[PET-OMat-S (machine-learned potential)] AgCuHPS4 (space group No. 1): bulk modulus = 31 GPa
[SevenNet-l3i5 (machine-learned potential)] Rb2IBrF2 (space group No. 63): bulk modulus = 18 GPa
[SevenNet-0 (machine-learned potential)] Sc3TiCo16Au4 (space group P-43m): bulk modulus = 167 GPa
[MACE-MPA-0 (machine-learned potential)] Fe6Nb7 (space group No. 166): bulk modulus = 184 GPa
[DFT (r2SCAN)] HfSi (space group No. 15): bulk modulus = 161 GPa
[PET-OMat-S (machine-learned potential)] Bi4U3Y (space group No. 221): bulk modulus = 56 GPa
[SevenNet-0 (machine-learned potential)] Cd3Mg2SeSTe3 (space group No. 20): bulk modulus = 40 GPa
[DFT (PBEsol)] Ti2NbAl9 (space group Immm): bulk modulus = 119 GPa
[MEAM (force field)] Co7Mn3 (space group No. 123) (remark: not the ground state): bulk modulus = 183 GPa
[MACE-MPA-0+D3(BJ) (machine-learned potential)] HgCdZnMgTe4 (space group No. 82): bulk modulus = 43 GPa
[MACE-MPA-0 (machine-learned potential)] Bi2CuCs5 (space group No. 166): bulk modulus = 13 GPa
[PET-OMat-S+D3(BJ) (machine-learned potential)] AuBa2As (space group No. 71): bulk modulus = 38 GPa
[PET-OMAD-S (machine-learned potential)] MoTa5N6 (space group No. 174): bulk modulus = 301 GPa
[MACE-MPA-0 (machine-learned potential)] PdTa3 (space group No. 223): bulk modulus = 213 GPa
[SevenNet-l3i5 (machine-learned potential)] NaCoNi2O6 (space group C2/m): bulk modulus = 46 GPa
[DFT (PBEsol)] BiPdBaSb (space group No. 63): bulk modulus = 60 GPa
[PET-OMat-S (machine-learned potential)] AlGaNP (space group No. 156): bulk modulus = 99 GPa
[DFT (r2SCAN)] Sn2Hg3Cs2S8 (space group No. 2): bulk modulus = 16 GPa
[DFT (PBEsol)] Zn2Si (space group No. 225): bulk modulus = 83 GPa
[PET-OMat-S (machine-learned potential)] PdCo3La4Ge4N4 (space group No. 121): bulk modulus = 124 GPa
[SevenNet-l3i5 (machine-learned potential)] TiBaAsPO8 (space group No. 143): bulk modulus = 41 GPa
[PET-OMat-S (machine-learned potential)] Au3Co2Hf3 (space group No. 189): bulk modulus = 151 GPa
[MACE-MPA-0 (machine-learned potential)] Ta4WC5 (space group I4/mmm): bulk modulus = 390 GPa
[DFT (PBEsol)] Sc3Te4 (space group C2/m): bulk modulus = 49 GPa